Computed values

Ta at the Σ9 (114)[1-10] symmetric tilt grain boundary in bcc Mo, one solute atom per 0.84 nm² / DFT (r2SCAN) (remark: not checked against measurements) / ΔE_seg,FS from substitutional bulk Mo, minimum-energy site on either fracture surface, negative if bound 0.05 eV